First-principles data

BaGa2O3S in Imm2 by r2SCAN, of the electrons alone, at long wavelengths => refractive index 1.941, birefringence 0.040
Cs4PtAu3 in P2/m by r2SCAN+rVV10 => share of sunlight that a flat surface absorbs 65 %, plasmonic quality −ε1/ε2 at 1064 nm 0.99, reflectance at 1064 nm 38 %, transmittance of daylight through a film 10 nm thick 72 %, contrast of the reflectance between polarisations at 1064 nm 70 points
Sr2Pb2Al2O7 in P-3m1 by hybrid DFT (HSE06) => computed least direct gap 4.24 eV, density 6.12 g/cm³, energy above competing phases 40 meV/atom
Zn4SbPI2 in Pc by r2SCAN+rVV10 => formation energy -0.33 eV/atom